InGaZnO4 (amorphous, quench rate = 270 K/ps), O atom (bonded to 1 In and 2 Ga; 2.70 Å from the defect) at an O vacancy holding one H (charge -1; as H on metal; the missing O was bonded to 2 In and 1 Ga; nearest metals In at 1.8 Å, Ga at 2.1 Å, In at 2.4 Å, In at 3.5 Å and Ga at 3.5 Å) by r2SCAN (remark: such values missed their lab check; a learned potential made the glass; it may ionize in a larger cell; metals trap two of the electrons, and in HSE06 such forms are almost never as stable as charge +1) -> ¹⁷O QCC (C_Q) 6.24 MHz, η_Q 0.38
reaction Ti(N(CH3)2)2(NH3)Cl* → Ti(N(CH3)2)2(HCl)(NH2)* on N/Ti-terminated TiN(100) by RPBE//rev-vdW-DF2 (remark: this method puts whole depositions too far uphill) -> Δ_rE for separately adsorbed species 1.64 eV
monoclinic hafnium oxide (space group P2_1/c, No. 14), N(i)-Si(Hf) complex, charge 0, spin 1/2, about C1 symmetry, nucleus: Hf with 7 O at 2.00 to 2.19 Å, 3.07 Å from the atom with the most spin by PBEsol on HSE06 geometries (remark: this charge is never the stable one; the isotropic part lacks core polarization) -> Hf-177 isotropic HFCC 19.2 MHz, axial hyperfine constant b of hafnium-177 with A∥ = a + 2b 2.81 MHz
a-SiO2 (4.1 OH/nm²), reaction O-H* + SiHCl3 → O-SiCl3* + H2 (first ligand exchange), simulation cell of area 1.45 nm² by transition-state theory on HSE06-D3(BJ)//r2SCAN+rVV10 with a CCSD(T) cluster correction (remark: r2SCAN+rVV10 missed its lab check on barriers; one patch of a glass that a learned potential made) -> log10 reaction rate (s⁻¹ per free site, from the gas, 1 Torr, 100 °C) -9.6, log10 reaction rate (s⁻¹ per free site, from the gas, 1 Torr, 200 °C) -7.5, log10 reaction rate (s⁻¹ per free site, from the gas, 1 Torr, 300 °C) -6.1, log10 reaction rate (s⁻¹ per free site, from the gas, 1 Torr, 400 °C) -5.1, log10 of the rate constant (s⁻¹) for reaction from the adsorbed state at 100 °C -7.7, log10 of the rate constant (s⁻¹) for reaction from the adsorbed state at 200 °C -3.7
clean Si(001)-2x1, reaction Ga(CH3)3(g) → Ga(CH3)2* + CH3* (dissociative adsorption; the two halves go to the two atoms of one dimer) at whichever two nearby dimer atoms give the lowest path (bare Si and bare Si), surface supercell of 2.36 nm² by r2SCAN+rVV10 (remark: not checked against measurements) -> adsorption energy of the reactant before it reacts (negative values mean binding) -0.52 eV, energy change on going from the separated reactants to the product -2.86 eV
reaction Ru(acac)3* → Ru(acac)2* + acac* on Ru(0001) precovered with 1.3 acac per nm², 1.59 nm² cell, acac: acetylacetonate by harmonic transition-state theory on RPBE//rev-vdW-DF2 (remark: the barrier may be too high, as the path starts above the reactants' lowest state; any barrier to entering the layer is left out; DFT didn't follow the whole path; may be too fast, as any rise to the separated fragments isn't counted) -> log₁₀ of the reaction probability per gas-surface collision at 300 °C, without blocking by the layer -37.1
Si* on Mo(111), 1.9 Si atoms per nm², energetically preferred site by r2SCAN+rVV10 on rescaled rev-vdW-DF2 geometries (remark: the same calculation in rev-vdW-DF2 missed its lab check on pure metals) -> adsorption energy (Si taken from solid Si, negative if exothermic) -1.82 eV
gaseous IrCp(CO)(py)⁺, doublet, cation of: carbonyl(cyclopentadienyl)(pyridine)iridium by ωB97X-D3(BJ) -> Hirshfeld charge on Ir 0.20 e, sum of Hirshfeld atomic charges over the C5H5 ligand 0.32 e, charge on the carbonyl ligand from Hirshfeld population analysis 0.07 e, Hirshfeld charge on the pyridine ligand 0.41 e, Hirshfeld spin population on the Ir atom 0.56, Hirshfeld ρ_spin(Cp) 0.28
C15 LuRh2 (space group Fd-3m), r2SCAN structure by HSE06 + Boltzmann transport with a constant mean free path (remark: not checked against measurements) -> three-axis average of the transverse orbital MR at a field-mean free path product of 100 T nm 2.7 %, three-axis average of the transverse orbital MR at a field-mean free path product of 1000 T nm 59 %, ordinary (orbital) longitudinal magnetoresistance averaged over three axes at a field–mean-free-path product of 100 T nm 0.93 %, ordinary (orbital) longitudinal magnetoresistance averaged over three axes at a field–mean-free-path product of 1000 T nm 14 %
Cu (space group Fm-3m), B-N pair (interstitial B and interstitial N), 108-site supercell, 3.85 Å apart, sharing 1 host neighbour, B beside 6 Cu, N beside 6 Cu by RPBE on rescaled r2SCAN geometries (remark: not checked against measurements; the lone B has another site of nearly the same energy) -> binding energy (positive for attraction) 0.143 eV
amorphous Al2O3 with 7.2 OH per nm², reaction O-H* + SiH4 → O-SiH3* + H2, 1.11 nm² cell by rev-vdW-DF2//r2SCAN+rVV10 (remark: r2SCAN+rVV10 missed its lab check on barriers; a higher saddle may lie on the way; an unconfirmed saddle; includes a surface proton's move; one patch of a glass that a learned potential made; other bonds change too; the slab has a lower form) -> E_TS − E_IS, with the adsorbed state as initial state (IS) 0.77 eV
titanium cluster containing 5 atoms, supported on aluminum(111), most stable configuration found, no reaction with the surface by PBEsol (remark: the same calculation in r2SCAN+rVV10 missed its lab check; a larger cell may hold a lower, longer shape; rests on an intact structure that is metastable against reacting with the surface) -> cluster binding energy per atom vs. separated adatoms on the surface (positive = bound) 1.14 eV, energy cost of splitting off one atom as an isolated adatom 1.41 eV, energy per metal atom referenced to the bulk phase of the metal 0.98 eV, binding energy per atom relative to free atoms (positive = bound) 4.85 eV, energy required to break up into separate 3- and 2-atom clusters on the surface 1.19 eV
amorphous In-Ga-Zn oxide (In:Ga:Zn = 2:2:1), O atom (bonded to 1 In, 1 Ga and 1 Zn; 2.84 Å from the defect) at interstitial H (charge +1; as a hydroxyl; nearest metals Ga at 2.5 Å, In at 2.7 Å, Ga at 2.8 Å, Zn at 2.8 Å and In at 2.9 Å) by LAK on r2SCAN geometries (remark: such values missed their lab check; a learned potential made the glass) -> ¹⁷O QCC (C_Q) 5.63 MHz
Dy-substituted wurtzite AlN (25% cation-site substitution), σ = 0, monodomain, single SQS configuration, Al36Dy12N48 by HSE06 (remark: the same calculation in r2SCAN+rVV10 missed its lab check) -> piezo coefficient d33 11.3 pm/V, piezo coefficient d31 -4.9 pm/V, piezo coefficient d15 -4.5 pm/V, d33,f of a substrate-clamped film along the c axis 6.89 pm/V
silicon carbide (space group P6_3mc, No. 186), substitutional Bi on the Si site at the (4,4) quadruple Shockley stacking fault on the (0001) plane, 4H stacking, Zhdanov indices ordered towards the Si face, total charge +1 e by PBEsol on rescaled r2SCAN geometries (VASP) (remark: not checked against measurements; uncertain by about 0.01 eV from the potential step across the fault) -> segregation energy (on the site nearest the fault plane, negative if bound, from the bulk's hexagonal site, from the side of the polar fault on which the guest's energy is lower) 0.125 eV
polar orthorhombic (Pca21) ZrO2 with Al on 6.25% of the cation sites and compensating vacancies on 1.56% of the O sites, (001) film at +2% biaxial strain, one quasi-random Zr30Al2O63 cell by r2SCAN+rVV10 (remark: the polar phase is strongly distorted) -> average QTAIM atomic charge of Al 2.59 e, average QTAIM atomic charge of Zr 2.69 e, average QTAIM atomic charge of O -1.36 e
ZrAl (space group Cmcm, No. 63), Zr(i) by r2SCAN (remark: not checked against measurements; its lowest form is Zr on Al's site plus Al interstitial) -> effective formation energy at 300 °C and exact stoichiometry 3.60 eV, binding energy (energy cost of separating the pair) for Zr on Al's site and Al interstitial 0.45 eV
amorphous Si3N4 surface with 4.3 NH2 nm⁻² and 4.3 NH nm⁻², reaction [C5H7O2]* + Ru(C6H6)(chd) → [C5H7O2]Ru(C6H6)* + chd (Ru(C6H6)(chd) = (benzene)(1,3-cyclohexadiene)ruthenium) at a full inhibitor layer of acetylacetone (enol) (bound by Hacac + NH2* → C5H7O2* + NH3; 3.4 per nm²), 1.16 nm² supercell, gas pressure 10 Pa by transition-state theory on r2SCAN+rVV10 (remark: not checked against measurements; from a constrained structure, not a true saddle; its edge-sharing tetrahedra may be unusually reactive; one patch of a glass that a learned potential made; the products lie above the transition state; the slab has a lower form; with estimated vibrations) -> log10 of the site-normalized net reaction rate in s⁻¹ at 150 °C, with competing channels neglected -31.0, log10 of the site-normalized net reaction rate in s⁻¹ at 250 °C, with competing channels neglected -24.8, log10 of the site-normalized net reaction rate in s⁻¹ at 350 °C, with competing channels neglected -20.5
Pt monomer on Ni(110) by transition-state theory on r2SCAN+rVV10 with RPBE's prefactor (remark: this method missed its lab check on barriers; the prefactor is assumed, and may be tenfold off) -> per-path rate constant for adatom exchange with a surface atom at 25 °C 9900 s⁻¹, per-path rate constant for adatom exchange with a surface atom at 100 °C 430000 s⁻¹, per-path rate constant for adatom exchange with a surface atom at 250 °C 3.2e+07 s⁻¹, per-path rate constant for adatom exchange with a surface atom at 400 °C 3.5e+08 s⁻¹
ionization of [TiO(HPO4)(H2O)4] in water to its conjugate base [Ti(HPO4)(OH)3(H2O)2]⁻ and H⁺, ligand, in any protonation state: phosphate by ωB97M-V/SMD//B3LYP-D4 with 12 explicit outer waters (remark: this method missed its lab check; the method's mean absolute error on like measurements is 1.6 log units) -> acidity constant pK_a at 25 °C 2.0, standard Gibbs energy of reaction (Δ_rG°) at 25 °C 11.7 kJ/mol
W(110) (clean surface), surface W atom (bonded to 10 W, and to N and Sn of the adsorbate; 0.1 Å above the adsorbate-free surface's top heavy atom; one of 3 alike) beside reacted Sn(NMe2)4 (split into C4H12N2Sn (on W) and 2 × C2H6N (on W)), at a coverage of 0.88/nm² by r2SCAN+rVV10 (remark: other products may be lower) -> lower end of the W–W bond-length range 2.69 Å, maximum W–W bond length 3.26 Å, bond length between surface W and adsorbate N 2.29 Å, bond length between surface W and adsorbate Sn 3.09 Å
amorphous In-Ga-Zn oxide (In:Ga:Zn = 3:1:2), Zn atom (bonded to 4 O at 1.90 to 2.04 Å), defect-free, quenched sample 7 by HSE06 on r2SCAN geometries (remark: such values missed their lab check; a learned potential made the glass) -> ⁶⁷Zn quadrupolar coupling constant C_Q 15.2 MHz
electron-induced heterolytic dissociation HfCl4(PH3) → HfCl4⁻ + PH3⁺ in the gas phase by B2GP-PLYP-D3(BJ)//ωB97X-D3(BJ) (remark: not checked against measurements) -> 0 K thermochemical limit for the reaction 9.13 eV
isolated neutral F–Ir diatomic system, most stable electronic state found, E = 0 for the dissociated atoms by scalar-relativistic MP2 (remark: not checked against measurements; lacks spin-orbit coupling, which matters here) -> interaction potential at an internuclear distance of 1.4 Å 1.747 eV, interaction potential at an internuclear distance of 1.5 Å -1.372 eV, interaction potential at an internuclear distance of 1.6 Å -2.876 eV
surface step C2H2* + O* → CHC* + OH* on the (211) face of iridium by RPBE//rev-vdW-DF2 (remark: not checked against measurements) -> Δ_rE for separately adsorbed species -0.10 eV
transfer of one hydrogen atom from adsorbed CH3C(CH2)CH3 to the Mo/N-terminated β-Mo2N(001) surface to leave adsorbed CH3C(CH2)CH2 by RPBE//rev-vdW-DF2 (remark: not checked against measurements) -> Δ_rE for separately adsorbed species -0.27 eV
the aqueous cleavage of the Si-C bond of Si(OH)3-CH3 (a cluster model of a low-k organosilicate) by OH⁻, 3 further explicit waters, etchant at 1 mol/L, associative path by ωB97M-V/SMD//B3LYP-D4 (remark: this method missed its lab check) -> electronic part (gas phase) of the Gibbs activation barrier at 25 °C -33.1 kJ/mol, continuum solvation term of the activation Gibbs energy ΔG‡ at 25 °C 87.5 kJ/mol, ΔZPE term of the free-energy barrier ΔG‡ at 25 °C 13.5 kJ/mol, thermal enthalpy term in the activation free energy at 25 °C -3.6 kJ/mol, entropy correction (-TΔS) to the Gibbs activation energy at 25 °C 59.4 kJ/mol
gas-phase dissociation Mo(NtBu)(NH2)2⁺ → Mo(NtBu)(NH2) + NH2⁺ by ωB97M-V//ωB97X-D3(BJ) (remark: not checked against measurements) -> energy change on dissociation at 0 K 8.44 eV
freestanding (001)-oriented Hf0.5Zr0.5O2 thin film 6 cation layers thick, cut from the ferroelectric orthorhombic Pca2_1 phase, polar axis c, Hf and Zr in alternate planes, 1×2 cell, with 2 × (OH⁻ added on the positive face and H⁺ added on the negative face), doped with 2 Gd for Hf and 1 O vacancy per 53 Å² cell, dopants in the outermost cation layer at the polarization's negative face by r2SCAN+rVV10 (remark: not checked against measurements; sensitive to the arrangement of H; the k-mesh can miss a band edge; 4f levels left out) -> ionisation energy of the positively polarised face 6.74 eV, E_vac − E_VBM at the negative polar surface 6.21 eV, electron affinity χ of the positively poled surface 2.64 eV, E_ea (negatively polarised face) 2.11 eV, calculated E_gap (counting any surface states) 4.10 eV
amorphous In-Ga-Zn oxide (In:Ga:Zn = 2:1:1), Ga atom (bonded to 4 O; 3.44 Å from the defect) at interstitial H (charge -1; as H on metal; nearest metals In at 1.9 Å, In at 1.9 Å, In at 2.9 Å, Zn at 3.3 Å and Ga at 3.4 Å) by HSE06 on r2SCAN geometries (remark: such values missed their lab check; a learned potential made the glass; usually not the lowest form at this charge) -> ⁷¹Ga quadrupolar coupling constant C_Q 16.7 MHz
ordered Ga0.125Al0.875N (space group Cm, No. 8), Co(Ga), alloy with ordered site occupancies by HSE06 (remark: less sure for a partly filled d or f shell; the host's gap may be too narrow; this method missed its lab check) -> E(+/0) - E_VBM 0.50 eV, E_CBM - E(+/0) 4.73 eV, E(0/-) - E_VBM 2.04 eV, E_CBM - E(0/-) 3.19 eV
splitting of chemisorbed WCl5 into adsorbed WCl4 and a chlorine adatom on Si-terminated WSi2(112) with the tetragonal structure by harmonic transition-state theory on rev-vdW-DF2 (remark: this method missed its lab check on barriers; a reactant or product has no intact minimum; further bonds break past the saddle) -> log₁₀ of the forward rate constant k_f (s⁻¹) at 200 °C 11.9, log₁₀ of the forward rate constant k_f (s⁻¹) at 300 °C 12.1, log₁₀ of the forward rate constant k_f (s⁻¹) at 400 °C 12.2, reactive sticking coefficient at 300 °C (log10) 0.0